InRh2Y2 in Immm, orthorhombic was studied in DFT (r2SCAN), where its Rh–Rh nearest-neighbor distance equals 2.66 Å, its minimum rhodium–indium bond distance d_min equals 2.73 Å and its minimum yttrium–rhodium bond distance d_min equals 2.91 Å.

Within DFT (r2SCAN), CsRbHfO3 in Cmcm is found to have a convex hull distance ΔE_hull of 20 meV/atom, a cohesive energy per atom of 5.40 eV/atom, a mass density of 5.75 g/cm^3 and a ΔEf with SOC of -2.682 eV/atom.

Within r2SCAN+rVV10, CuLaTe2 in P2_1/c, monoclinic is found to have an electron effective mass at 7° from the a axis of 0.22 m_e, an effective electron mass in the b direction of 0.41 m_e and an electron effective mass at 7° from the normal to the ab plane of 0.56 m_e.

Within DFT (r2SCAN), ordered SrGe1.5Si0.5 in Fmmm, orthorhombic is found to have a real part of the dielectric function at 633 nm of -4.2 and an Im(ε) at 633 nm of 12.

Within DFT (r2SCAN), Pd3Au2Al4 in C2/m is found to have a spectral width of the hyperbolic regime of 0.00 eV and a ⟨ε2^inter⟩ (800–2500 nm) of 35.

Within DFT (r2SCAN), MgO6Sc2Sn in R3, rhombohedral is found to have a density of states effective mass for electrons of 0.59 m_e, a CB effective density of states at room temperature of 1.1e+19 cm^-3, an energy separation between the two lowest conduction bands of 1.33 eV, a hole mass of 4.6 m_e, a hole DOS effective mass of 16 m_e and a valence band effective density of states Nv at room temperature of 1.5e+21 cm^-3.

AgCu3Ga4La2 in P-4m2, tetragonal was studied in DFT (r2SCAN), where its real part of the dielectric function at 633 nm equals -5.9 and its Im(ε) at 633 nm equals 15.

Within r2SCAN+rVV10 shifted to the HSE06 gap, F5KRbSb in Cmcm, orthorhombic is found to have a static index of refraction (electronic only) of 1.57, an electronic part of the relative permittivity (εel) of 2.48, a refractive index at 589 nm of 1.59, a birefringence in the long-wavelength limit of 0.058, a birefringence at 589 nm of 0.064 and an Abbe value of 45.

Pb4S4SnTe in R3m, rhombohedral was studied in r2SCAN + spin-orbit coupling, where its spin splitting of the valence band equals 22 meV, its linear spin-splitting coefficient for holes equals 1.6 eV Å, its spin splitting of the conduction band equals 24 meV and its CB spin-splitting coefficient α equals 1.8 eV Å.

Within r2SCAN+U+rVV10, BrCl4KV in C2/m, monoclinic is found to have a minimum vanadium–chlorine bond distance d_min of 2.13 Å, a minimum vanadium–bromine bond distance d_min of 2.53 Å and a minimum potassium–chlorine bond distance d_min of 3.10 Å.

Within DFT (r2SCAN), Ag2CuMg in I4/mmm, tetragonal (remark: metallic, and in good metals electrons carry most of the heat) is found to have a B/G of 3.11, a longitudinal acoustic velocity of 4.14 km/s, a speed of sound (transverse waves) of 1.97 km/s, a mean sound velocity vm of 2.21 km/s, a Debye temperature of 261 K and a lower limit of lattice thermal conductivity of 0.71 W/m·K.

Within DFT (r2SCAN), AsCuS2 in Pna2_1, orthorhombic is found to have an absolute value of the nuclear quadrupole coupling constant of arsenic of 142 MHz and a highest nuclear quadrupole resonance frequency of arsenic of 72.8 MHz.